According to DFT (LDA), wurtzite-type AlN with Sc substituting 33.3% of the cations in c-axis-oriented columns (Al32Sc16N48 supercell, zero stress, monodomain) has a piezoelectric coefficient d33 of 25.5 pm/V, a piezoelectric coefficient d31 of -9.3 pm/V, a piezoelectric coefficient d15 of -2.8 pm/V and an effective d33,f of a film clamped by its substrate, along c of 12.95 pm/V.
According to rev-vdW-DF2//r2SCAN+rVV10, InMe3 adsorbed on α-cristobalite SiO2(101) with 2.4 OSiMe3 and 2.4 OH per nm² (coverage 0.61 per nm², intact) (remark: not checked against measurements; distant slab atoms move, so it may depend on the cell's size; one of several forms of this termination) has an adsorption energy, negative when adsorption is favourable of -0.47 eV.
At the r2SCAN-D4/SMD//B3LYP-D4 with no outer waters level, the substitution of C2H3N3 for H2O in aqueous [Co(H2O)6]²⁺ to form [Co(C2H3N3)(H2O)5]²⁺ (ligand, in any protonation state: 1,2,3-triazole) (remark: the same calculation in ωB97M-V/SMD missed its lab check; the method's mean absolute error on like measurements is 8.8 log units) shows a log₁₀ K_bind (25 °C) of 0.7.
According to optB86b-vdW, monolayer SnS2 on a polar monolayer of CuInP2Se6 (√3×√3 on 1×1 cells, rotated by 30°, the polar layer strained to fit, the polar layer's dipole away from SnS2, which lies on its side without the Cu) (remark: not checked against measurements) has a valence band offset (SnS2 VBM minus polar-layer VBM) of -0.985 eV, a SnS2 VBM vs. vacuum below the polar layer of -6.398 eV, a conduction band edge difference (SnS2 minus polar layer) of -0.300 eV and an E_CBM(SnS2) − E_vac(below the polar layer) of -4.829 eV.
According to DFT (r2SCAN), an O atom (bonded to 1 In and 3 Zn at 1.97 to 2.19 Å) (the lower in coupling of 2 such) in amorphous In-Ga-Zn oxide (In:Ga:Zn = 1:1:4) (defect-free, quenched sample 2) (remark: such values missed their lab check; a learned potential made the glass) has a ¹⁷O C_Q of -2.70 MHz and a quadrupolar asymmetry of 0.50.
At the CCSD(T)//ωB97X-D3(BJ) level, the gas-phase dissociative ionization e⁻ + TaMeCl3 → TaCl3 + CH3⁺ + 2 e⁻ (remark: not checked against measurements; a ground state's spin is unsure) shows a 0 K thermochemical threshold energy of 12.56 eV.
According to DFT (r2SCAN), a Ga atom (bonded to 4 O; 3.50 Å from the defect) at an O vacancy holding one H (charge +1; as H on metal; the missing O was bonded to 3 In and 1 Ga; nearest metals Ga at 2.0 Å, In at 2.3 Å, In at 2.4 Å, In at 2.5 Å and In at 2.9 Å) in a-In–Ga–Zn–O with cation ratio In:Ga:Zn = 3:1:1 (remark: such values missed their lab check; a learned potential made the glass) has a ⁷¹Ga C_Q of 33.4 MHz and a quadrupolar asymmetry of 0.45.
At the DFT (PBEsol) level, the asymmetric 46.4° grain boundary (12 -11 5)/(16 -3 -5) (Σ29) in fcc Cu (remark: not checked against measurements) shows a specific grain boundary energy of 0.95 J/m2.
At the PBE0-D3(BJ)//ωB97X-D3(BJ) level, the gas-phase dissociative electron attachment e⁻ + EtCpH → C7H9⁻ (SMILES C[CH]C1=CC=CC1) + H (parent molecule: 1-ethylcyclopentadiene) (remark: not checked against measurements) shows a 0 K thermochemical threshold energy of 2.72 eV.
At the ωB97X-D3(BJ) level, gaseous PbBr3⁻ (singlet, anion of: lead tribromide) shows a Pb partial atomic charge (Hirshfeld) of 0.25 e and a partial charge per Br atom (Hirshfeld) of -0.41 e.
At the r2SCAN-D4//ωB97X-D3(BJ) level, the gas-phase dissociative ionization e⁻ + Rh(iPr-amd)(CO) → Rh(iPr-amd)⁺ + CO + 2 e⁻ (iPr-amd: N,N'-diisopropylacetamidinato) (remark: not checked against measurements) shows a 0 K thermochemical threshold energy of 8.66 eV.
According to DLPNO-CCSD(T)/CBS//B3LYP-D4 plus ωB97M-V/SMD solvation, the aqueous reaction H2O2 + GeHF(GeH3)2 → H2O + GeF(OH)(GeH3)2 (undissociated molecules at 1 mol/L in pure water, no explicit solvent) (remark: checked against only a few measurements) has a Gibbs free energy of reaction at 25 °C of -385.6 kJ mol⁻¹.